Calculated properties

- tetragonal VPd₅Au₂ (I4/mmm, tetragonal): PBEsol calculated E_gap 0.00 eV
- orthorhombic Nb₂VNi (Ama2, orthorhombic): HSE06 calculated E_gap 0.00 eV
- hexagonal Y₃PdIn₂Al₃ (P6̄2m, hexagonal), (101̄0)-oriented surface, 12.3 Å thick film: HSE06 calculated E_gap 0.00 eV
- monoclinic RhAsP (P2₁/c, monoclinic), (010)-oriented surface, 11.8 Å thick film: HSEsol calculated E_gap 0.27 eV
- trigonal ScPd₂AgGa₂ (P3̄m1, trigonal), (101̄0)-oriented surface, 7.6 Å thick film: HSE06 calculated E_gap 0.00 eV
- RuTlF6 (R-3m): HSE06 calculated E_gap 3.15 eV
- trigonal NiCu₅ (P3̄m1, trigonal): WC calculated E_gap 0.00 eV
- monoclinic Ga₅PNAs₂Sb (Cm, monoclinic): r2SCAN calculated E_gap 0.00 eV
- tetragonal ordered Hf₀.₅Ti₁.₅Pd (P4mm, tetragonal), (110)-oriented surface, 8.8 Å thick film: HSE06 calculated E_gap 0.00 eV
- cubic IrRhZnGa (F4̄3m, cubic), (110)-oriented surface, 8.5 Å thick film: HSE12 calculated E_gap 0.00 eV
- orthorhombic ordered Hf₀.₅Zr₀.₅O₂ (Pmn2₁, orthorhombic): HSE06 calculated E_gap 4.52 eV
- Sc5RuPd4 (P4/mmm), (110) surface, 4.6 Å film: HSE03 calculated E_gap 0.00 eV